Computed values

Crystal & Symmetry & System & Method & Result & experiment \\
\hline
Y2VIr2Rh & C2/m & - & DFT (r2SCAN) & D(E) averaged from about 0.4 eV below to about 0.4 eV above E$_F$ 0.559 states/eV per atom; energy relative to the composition-weighted average of Y$_2$VIr$_3$ and Y$_2$VRh$_3$ in their R$\bar{3}$m forms -5.195 meV per atom & - \\
FePtNi$_2$ & P4/mmm, #123 & neutral antisite Fe on the Ni sublattice, simulation box of 32 atoms & DFT (PBEsol) & D(E) averaged from about 0.4 eV below to about 0.4 eV above E$_F$ 0.899 states/eV per atom; DOS spin polarization near E$_F$ -49.89 %; total spin magnetic moment of the cell 39.92 μB; maximum atom-resolved spin moment 3.020 μB & - \\
Fe$_6$GaGe & P4/mmm, #123 & - & DFT (PBEsol) & D(E) averaged from about 0.4 eV below to about 0.4 eV above E$_F$ 0.667 states/eV per atom; DOS spin polarization near E$_F$ -44.94 %; maximum atom-resolved spin moment 2.281 μB & - \\
Fe3O4 & I41/amd & - & SCAN & D(E) averaged from about 0.4 eV below to about 0.4 eV above E$_F$ 0.490 states/eV per atom; DOS spin polarization near E$_F$ -99.77 %; maximum atom-resolved spin moment 4.041 μB & Fe3O4 (Fd-3m): ordered moment = 4 μB (powder, for Fe, 298 K, A (tetrahedral) site, room temperature uncertain) \\
ZrPd$_2$ & I4/mmm, #139 & neutral C interstitial defect, simulation box of 27 atoms & v2-sregTM & D(E) averaged from about 0.4 eV below to about 0.4 eV above E$_F$ 0.504 states/eV per atom & - \\
Sr3TiCr2O9 & P3m1 & neutral Sr vacancy (site 1 of 2), 45-atom cell & DFT (PBEsol) & D(E) averaged from about 0.4 eV below to about 0.4 eV above E$_F$ 0.394 states/eV per atom; total spin magnetic moment of the cell 0.003 μB; maximum atom-resolved spin moment 1.037 μB & - \\
Ti2Ag & I4/mmm & Rh substituting for Ag, 1 in 9 & DFT (PBEsol) & D(E) averaged from about 0.4 eV below to about 0.4 eV above E$_F$ 0.731 states/eV per atom & - \\
Ba₂CoWO₆ & No. 225 & Cr_Co center, 1/4 substitution & DFT (PBEsol) & D(E) averaged from about 0.4 eV below to about 0.4 eV above E$_F$ 0.233 states/eV per atom; DOS spin polarization near E$_F$ -92.72 %; total spin magnetic moment of the cell 11 μB; maximum atom-resolved spin moment 2.536 μB & - \\
Ti$_2$IrSi$_2$ & C2/m, #12 & - & vdW-DF3-opt1 & D(E) averaged from about 0.4 eV below to about 0.4 eV above E$_F$ 0.643 states/eV per atom & - \\
Rh4ScSn7 & Amm2 & far pair & SCAN & D(E) averaged from about 0.4 eV below to about 0.4 eV above E$_F$ 0.396 states/eV per atom & - \\
Mo$_7$Ag & C2/m, #12 & neutral antisite Mo on the Ag sublattice, simulation box of 32 atoms & DFT (PBEsol) & D(E) averaged from about 0.4 eV below to about 0.4 eV above E$_F$ 0.698 states/eV per atom & - \\
Ba$_2$TiMnSe$_6$ & P$\bar{3}$m1, #164 & - & DFT (PBEsol) & D(E) averaged from about 0.4 eV below to about 0.4 eV above E$_F$ 0.418 states/eV per atom; DOS spin polarization near E$_F$ 6.04 %; maximum atom-resolved spin moment 2.684 μB; MAE (positive for easy axis) 0.036 meV per atom; MCA energy density (+ easy axis, − easy plane) 0.240 MJ/m³; orbital magnetic moment μ$_L$ of the most magnetic species 0.042 μB & - \\